Simulation summary

formula & symmetry & system & functional & remark & result \\
\hline
rutile TiO2 with 2 Al for Ti and 1 O vacancy in 8 formula units & - & lowest arrangement found, (110) film at -1% biaxial strain, space group Cm & DFT (LDA) & not checked against measurements & calculated band-gap energy 2.1 eV \\
reaction NiCp(NO)(g) + 6 SiH2Cl2(g) → NiSi2(s) + CpH(g) + 4 SiHCl3(g) + 7/2 H2(g) + NO(g) & - & - & RPBE//rev-vdW-DF2 & this method missed its lab check, putting depositions too far uphill & ΔE$_{el}$ for the reaction 0.03 eV; free energy change of the reaction at 200 °C, 1 bar of each gas -1.25 eV; free energy change of the reaction at 300 °C, 1 bar of each gas -1.48 eV; free energy change of the reaction at 400 °C, 1 bar of each gas -1.72 eV \\
[In(H$_2$O)$_6$]³⁺ in aqueous solution & - & octahedral, S = 0 & B3LYP-D4/C-PCM with no outer waters & - & r(O–H) for the most positive H 0.974 Å; zero-point vibrational energy (ZPVE) 389.9 kJ mol⁻¹; coordination number of the In center 6 \\
thermal ALD recipe for Ru on Ru(0001) (pulse order: (EtCp)Ru(DMPD), N$_2$O) & - & doses: 10 Pa for 2 s then 100 Pa for 10 s, with 5 s purges, dmpd: 2,4-dimethylpentadienyl & a mean-field microkinetic model on rev-vdW-DF2 (worse than guessing on published processes) & this model missed its lab check; the model has no sink for the precursor's carbon, so any that stays limits growth; self-limited growth & net Ru deposition per ALD cycle at 400 °C 1.5 atoms/nm² \\
pristine Mo(110) & - & reaction MoCl5 → MoCl4* + Cl* at a full inhibitor layer of diethyl disulfide (bound by Et2S2 → 2 C2H5S*; 2.6 per nm²), in-plane cell area 1.54 nm², pressure of the gas 10 Pa & transition-state theory on r2SCAN+rVV10 & not checked against measurements; an upper limit; the inhibitors move aside, over an unknown barrier; with estimated vibrations & log10 of the reactive sticking coefficient at 400 °C 0.0 \\
antiparallel bilayer of HfSe2 on ZrSe2 in AbC CbA stacking & - & stacking written from the bottom layer up, anion sites capitalized, lattice mismatch fully accommodated by strain & rev-vdW-DF2 & not checked against measurements; sensitive to the choice of valence shells & relative stacking energy (AbC AcB set to zero) 69.85 meV per unit cell; perpendicular distance between facing atomic planes of neighbouring layers 3.595 Å \\
SiO2 on Si(001) (model 2) & - & Si atom (bonded to 3 Si at 2.35 to 2.41 Å; 0.0 Å from the defect's centre; 0.9 Å into the Si from the interface) at a Si dangling bond (backed by three Si, a model of the Pb1 centre) (charge -1; 0.9 Å into the Si from the interface) in a stack & PBEsol ΔSCF on HSE06 geometries & atoms' shifts narrowly missed their lab check; one small model of the interface; the frozen core made Si's shifts 12% too large in test molecules & E$_B$(Si 2p, with defect) − E$_B$(Si 2p, same atom without defect) -1.43 eV; Si 2p binding-energy shift excluding final-state screening, vs. the same atom with no defect -1.10 eV; core-hole screening contribution to the Si 2p shift with respect to the same atom in the absence of the defect -0.33 eV \\
a-InZnO (In:Zn = 1:3) & - & O atom (bonded to 1 In and 3 Zn; 3.40 Å from the defect) at an O vacancy holding one H (charge +1; as H on metal; the missing O was bonded to 2 In and 1 Zn; nearest metals Zn at 1.8 Å, In at 2.1 Å, Zn at 2.7 Å, In at 2.7 Å and Zn at 2.9 Å) & DFT-r2SCAN & such values missed their lab check; a learned potential made the glass; includes a lasting rearrangement of the glass & ¹⁷O NMR quadrupolar coupling parameter C_Q 3.19 MHz; η (EFG) 0.49 \\
(101)-oriented alpha-cristobalite SiO$_2$ with 4.9 Q3 Si-OH surface sites per nm² & - & band of the twist of SiH2 bonded to I and O (mixed with the rock of SiH2 bonded to I and O; one mode per cell) at the reacting site before the step O-SiH2I* + H2O → O-SiH2(OH)* + HI (earlier: SiH2I2 binds at O-H and loses I as HI), in-plane cell area of 1.6 nm² & DFT-PBEsol & not checked against measurements; rough, from few k-points & integrated IR absorption intensity per cell, summed over both in-plane polarisations 35 km/mol \\
NH$_2$/H-terminated GaN(10$\bar{1}$0) (one NH$_2$ per surface Ga, one H per surface N) & - & etch step *Ga + *NH2 + HF(g) → *Ga-F + NH3(g) (HF turning NH2 into NH3), simulation cell of 0.99 nm² & r2SCAN+rVV10 & - & shift in the out-of-plane dipole per cell relative to the pre-step surface (positive toward vacuum, after reaction and loss of any volatile product) -0.16 e Å \\
Sn-doped orthorhombic Pbcn HfO$_2$ with 37.5% of cation sites doped & - & zero external stress, random alloy modelled by one Hf$_{20}$Sn$_{12}$O$_{64}$ SQS & HSE06 on r2SCAN+rVV10 geometries & not checked against measurements; the monoclinic phase is strongly distorted & total energy difference with respect to the monoclinic polymorph -44.6 meV per formula unit \\
an isolated pair of neutral Tc and Bi atoms & - & lowest electronic state found, spin-unrestricted & scalar-relativistic r2SCAN & - & N↑ − N↓ at 1 Å separation 2; N↑ − N↓ at 1.1 Å separation 2; N↑ − N↓ at 1.2 Å separation 2; N↑ − N↓ at 1.3 Å separation 0.00; N↑ − N↓ at 1.4 Å separation 0.00; N↑ − N↓ at 1.5 Å separation 2 \\
isolated Ta⁰–Au⁰ atom pair & - & lowest-energy electronic solution found, vs. two non-interacting atoms & scalar-relativistic Hartree-Fock & not checked against measurements; lacks spin-orbit coupling, which matters here & energy relative to the separated atoms at R = 1.8 Å 8.900 eV; energy relative to the separated atoms at R = 2 Å 3.112 eV; energy relative to the separated atoms at R = 2.2 Å 0.437 eV \\
bare anatase TiO2(101) & - & ordered monolayer of the thiol C2H6S (R-SH → RS* + H*, R = ethyl, H* on a surface anion), 2.58 molecules per nm², 1 per cell & BEEF-vdW on rev-vdW-DF2 geometries & this kind of calculation missed its lab check; such changes were mostly too negative; protons moved, so the layer isn't quite the equation's product & coating-induced vacuum level shift without band bending -1.30 eV \\
amorphous HfO2 with 6.7 OH per nm² & - & inhibitor layer of chlorotrimethylsilane (bound by SiMe3Cl + H* → SiC3H9* + HCl), 1.19 nm² cell & r2SCAN+rVV10 & this method missed its lab check on layers' densities and losses; one patch of a glass that a learned potential made & saturation coverage, until sites run out or further molecules gain over 0.5 eV less than the first 2.5 molecules per nm² \\
gas-phase reaction Te(NMe2) → Te + NMe2 & - & - & a collision-limit estimate on ωB97M-V//PBE0-D3(BJ) & not checked against measurements; spin-orbit coupling is treated only roughly & log10 of an upper bound on the high-pressure rate constant in s⁻¹ at 200 °C -3.4; log10 of an upper bound on the high-pressure rate constant in s⁻¹ at 300 °C 0.1; log10 of an upper bound on the high-pressure rate constant in s⁻¹ at 400 °C 2.5 \\
Sr-doped anatase TiO$_2$ with 1 Sr substituting for Ti and 1 oxygen vacancy per 8 formula units & - & lowest-energy configuration found, zero stress, space group P1, axes of the ideal anatase cell with a ≤ b & PBEsol on r2SCAN+rVV10 geometries & not checked against measurements; the anatase cell is probably only metastable; the anatase cell is partly reconstructed & mean Born effective charge Z*$_{aa}$ of O -2.82 e; mean oxygen dynamical effective charge along the b axis -2.47 e; ⟨Z*$_{cc}$⟩ of O -2.73 e \\
Mo(CO)6 on C(100)-(2×1):H with one H per dimer carbon & - & coverage 0.99 per nm², intact & r2SCAN+rVV10 & - & shortest adsorbate-surface O(ads)···H(surf) contact (non-bonded) 2.63 Å \\
clean Si0.25Ge0.75(001)-2×1 & - & band of the symmetric Ge-H stretch of GeH3 bonded to Si (one mode per cell) at the reacting site after the step GeH4(g) → GeH3* + H* (at the two atoms of one dimer (bare Si and bare Si)), in-plane cell area of 2.5 nm² & DFT-PBEsol & the product may have lower forms & wave number (harmonic) 2058 1/cm \\
a-GaZnO (Ga:Zn = 2:1) & - & O atom (of a hydroxyl; neighbours Zn at 1.91 Å (which has 4 O), Zn at 1.95 Å (4 O), Zn at 2.07 Å (4 O); H at 1.017 Å; 1.02 Å from the defect) at interstitial H (charge +1; as a hydroxyl; nearest metals Zn at 2.2 Å, Zn at 2.4 Å, Zn at 2.5 Å, Ga at 2.7 Å and Zn at 2.9 Å) & r2SCAN ΔSCF & a learned potential made the glass; without the cell's charged background, about 0.2 eV higher per unit of positive charge & ΔE$_B$(O 1s) with respect to the pristine-film O average 1.23 eV \\
reaction [CoF$_2$(H$_2$O)$_4$] + F⁻ ⇌ [CoF$_3$(H$_2$O)$_2$]⁻ + 2 H$_2$O in aqueous solution & - & - & ωB97M-V/C-PCM//B3LYP-D4 with no outer waters & the same calculation in ωB97M-V/SMD missed its lab check & decadic logarithm of the complexation constant at 25 °C 10.1 \\
a-InZnO (In:Zn = 2:1) & - & O atom (bonded to 4 In; 2.85 Å from the defect) at interstitial H (charge -1; as a hydroxyl; nearest metals In at 2.6 Å, Zn at 2.7 Å, In at 2.7 Å, In at 2.7 Å and Zn at 2.8 Å) & DFT-r2SCAN & not checked against measurements; a learned potential made the glass; it may ionize in a larger cell; metals trap two of the electrons, and in HSE06 such forms are almost never as stable as charge +1; without the cell's charged background, about 0.2 eV higher per unit of positive charge; with the core hole its sign may differ & initial-state O 1s core-level shift (CLS) from the mean O binding energy in the defect-free film -0.32 eV; initial-state chemical shift of the O 1s XPS binding energy from the same atom's defect-free value -0.20 eV \\
Os & P6$_3$/mmc & Al substitutional (AlOs) & DFT-r2SCAN & - & q$_{Bader}$(Al) 2.25 e; atomic magnetic moment of aluminum 0.0 μB; relaxation volume 0.2 Å3; minimum Al-Os distance 2.70 Å \\
isolated Ni⁰–Cs⁰ atom pair & - & head-on impact, CM-frame energies, lowest electronic state obtained & scalar-relativistic MP2 & not checked against measurements; less sure, as one determinant describes the pair poorly & internuclear separation at closest approach for E = 1 eV 2.058 Å; internuclear separation at closest approach for E = 3000 eV 0.4553 Å \\
the reaction CHCHNH2* → CHCHNH* + H* on Al/Ni-terminated NiAl(110) & - & - & RPBE//rev-vdW-DF2 & not checked against measurements & ΔE$_r$ (each adsorbed species calculated separately) -0.35 eV \\
amorphous In-Ga oxide (In:Ga = 1:5) & - & Ga atom (bonded to 5 O at 1.90 to 2.06 Å), defect-free, quenched sample 2 & DFT-r2SCAN & such values missed their lab check; a learned potential made the glass; the sign means little, as η is near 1 & ⁷¹Ga C_Q 15.7 MHz; η (EFG) 0.96 \\
amorphous phase of In-Ga-Zn-O with 10:1:1 cation stoichiometry & - & O atom (bonded to 2 In and 1 Ga; 1.75 Å from the defect) at interstitial H (charge +1; as a hydroxyl; nearest metals Ga at 2.4 Å, In at 2.6 Å, In at 2.9 Å, In at 3.1 Å and In at 3.3 Å) & HSE06 on r2SCAN geometries & such values missed their lab check; a learned potential made the glass; includes a lasting rearrangement of the glass; the sign means little, as η is near 1 & ¹⁷O NMR quadrupolar coupling parameter C_Q -3.19 MHz \\
reaction SiN(C(CH3)(NCH3))(CH3)* → Me-amd* + Si* on Co/Si-terminated CoSi(100) & - & Me-amd: N,N'-dimethylacetamidinate & optB88-vdW//rev-vdW-DF2 & the same calculation in rev-vdW-DF2 missed its lab check; no saddle, as the path falls straight to the products & E$_{max}$(proposed path) − E(adsorbed reactant) 0.07 eV \\
gaseous IrCp(PH3) & - & name: (cyclopentadienyl)(phosphine)iridium & ωB97M-V//ωB97X-D3(BJ) & the singlet is spin-contaminated, so the true gap is probably about twice this & relative electronic energy of the singlet (triplet = 0) 0.21 eV \\
CH$_3$CH(CH$_2$)CH$_2$* → CH$_3$C(CH$_2$)CH$_2$* + H* on Al/Ir-terminated IrAl(110) & - & - & rev-vdW-DF2 & not checked against measurements & ΔE$_r$ (each adsorbed species calculated separately) -0.59 eV \\
H$_2$O on unpassivated, bare Ag(111) & - & molecularly adsorbed at 0.87 per nm² & rev-vdW-DF2 & the same calculation in r2SCAN+rVV10 missed its lab check & electronic adsorption energy ΔE$_{ads}$, exothermic negative -0.25 eV \\
GaAs (F-43m) with a substitutional germanium concentration of 1.4×10²¹ cm⁻³ (6.25% of the arsenic sublattice) & - & periodically repeated neutral impurity with -43m point symmetry, at the pure host's r2SCAN lattice constants & DFT-r2SCAN & not checked against measurements & mean nearest-neighbour distance of germanium 2.419 Å; shift of Ge away from its nominal lattice site 0.00 Å; mean radius R$_1$ of the replaced atom's first coordination shell in the dopant-free host 2.454 Å \\